First-principles data

When the point defect Sb_Se in ReTa₃S₆Se₂ (Cm) (site fraction 1/4) is calculated with HISS, the density of states within about 0.4 eV of the Fermi level is 0.183 states/eV per atom.
When BiScZrLa₂Sb (Imm2) is calculated with SG4, the volume is 28.0 Å³/atom.
We ran PET-OMat-S (machine-learned potential) on a neutral Sc vacancy (8-fold site) in Sc4Pd2AgIn (R-3m) (32-atom cell, from the pure elements) and found that its formation energy is 1.68 eV.
We ran DFT (r2SCAN) on Na substituting for Sn in rutile SnO2 (P42/mnm) (6.25% Na) (remark: doubtful) and found that its net spin moment of the cell is 3 μB and its largest spin moment on one atom is 0.489 μB.
We ran r2SCAN+rVV10 on Ni₂Pt₂Fe (R3m) (remark: doubtful: it includes the strain energy of another functional's geometry) and found that its formation energy is -0.09 eV/atom.
When Al₃MgPd₄ (Im3̄m) is calculated with RPA@r2SCAN, the energy of mixing from PdAl and PdMg in the Pm-3m structure is -12.78 meV/atom.
When a (100)-oriented PdCs₂H₄ surface (P4₂/mnm) (t_film = 15.3 Å) is calculated with rSCAN, the electron affinity is 1.26 eV.
We ran DFT (LDA) on the (0001) surface of Au2Ga2Sb (P63/mmc) (12.8 Å film) and found that its density of states within about 0.2 eV of the Fermi level is 0.322 states/eV per atom.
We ran OFR2 on the point defect Pᵢ[0] in PdBaP (P2₁3) (pure-element reservoirs, 24-atom supercell) (remark: doubtful: it includes the strain energy of another functional's geometry) and found that its formation energy is 1.15 eV.
When MoTaSe₃Te (Pmm2) is calculated with OFR2 (remark: doubtful: the cell's symmetry or starting geometry may have kept it from a lower structure), the density of states within about 0.4 eV of the Fermi level is 0.606 states/eV per atom.
When Sn₅Te₇ (P3̄m1) is calculated with DFT (LDA), the elastic constant C33 is 46.17 GPa, the elastic constant C44 is 9.23 GPa and the Poisson's ratio (Hill average) is 0.400.
When the point defect Ge_Al (12-fold site) in Al₃C (R3̄m) (site fraction 1/21) is calculated with WC, the density of states within about 0.4 eV of the Fermi level is 0.228 states/eV per atom.